Computed values

Task: estimate the HSE06 hybrid DFT result for the In₂AlSb₃(010) surface (space group Imm2) (13.5 Å thick layer).
Answer: electron affinity (EA) 3.66 eV

Task: estimate the DFT-LDA result for a sheet of Sb2SeTe2 (space group P2/m) (2 layers).
Answer: electron affinity (EA) 4.83 eV

Q: What does HSE06 hybrid DFT give for the Ca₃N₂(112̄0) surface (space group P3̄m1) (5.8 Å thick layer)?
A: The electron affinity (EA) is 2.15 eV.

Task: estimate the DFT-LDA result for a (11-20) film of BaTiF₆ (approx. thickness 7 Å, Br instead of the outermost F).
Answer: electron affinity (EA) 5.42 eV

Q: What does r2SCAN meta-GGA give for the SrYAgSSe₂(110) surface (space group Cmcm) (7.8 Å thick layer)?
A: The electron affinity (EA) is 3.05 eV.

Q: What does r2SCAN meta-GGA give for the ordered Cd₀.₇₅Zn₀.₂₅Se₀.₇₅Te₀.₂₅(010) surface (space group Cm) (8.6 Å thick layer)?
A: The electron affinity (EA) is 3.91 eV.

Task: estimate the optPBE-vdW result for the InSnSe₃(001) surface (space group P1̄) (7.2 Å thick layer).
Answer: electron affinity (EA) 3.79 eV

Q: What does DFT-LDA give for the (010) surface of Cs2TiF4Cl2 (space group C2/m) (10.3 Å film)?
A: The electron affinity (EA) is 4.20 eV.